Calculated properties

alpha-niobium oxyphosphate / DFT (r2SCAN) / Frohlich mass (hole): 2.3 m_e / Frohlich mass (electron): 2.6 m_e
Ba2PdHfO6 (space group Fm-3m) / DFT (r2SCAN) / Frohlich mass (hole): 3.6 m_e / Frohlich mass (electron): 0.67 m_e
germanium disulfide (GeS2) (space group I-42d) / DFT (r2SCAN) / Frohlich mass (hole): 0.76 m_e / Frohlich mass (electron): 1.3 m_e
Al2Te2IBr (space group Cm) / DFT (r2SCAN) / Frohlich mass (hole): 1.0 m_e / Frohlich mass (electron): 0.64 m_e
luzonite-type InGa3P4 / DFT (r2SCAN) / Frohlich mass (hole): 0.50 m_e / Frohlich mass (electron): 0.16 m_e
molybdenum(VI) oxide (MoO3) (space group Pna21) / DFT (r2SCAN) / Frohlich mass (hole): 5.1 m_e / Frohlich mass (electron): 0.69 m_e
Ruddlesden-Popper Ba2ZrO4 (space group I4/mmm) / DFT (r2SCAN) / Frohlich mass (hole): 1.9 m_e / Frohlich mass (electron): 0.75 m_e
orthorhombic-I hafnia / DFT (r2SCAN) / Frohlich mass (hole): 3.9 m_e / Frohlich mass (electron): 1.3 m_e